First-principles data

At the GGA-PBEsol level, monoclinic Fe2RhPtB4 (Pm, #6) shows a ⟨dNN⟩ (Rh site, 7-fold coordination) of 2.235 Å.